DFT results

[DFT (r2SCAN)] rhombohedral barium titanium oxide, Na dopant on a Ba site: Bader charge of the Na atom in charge state +1 = 0.90 e, Bader charge of the Na atom in charge state -1 = 0.90 e